Computed values

| Crystal | Symmetry | Method | Compression modulus [GPa] |
|---|---|---|---|
| orthorhombic Sn3RuLa4 | Pmm2 | r2SCAN meta-GGA | 56 |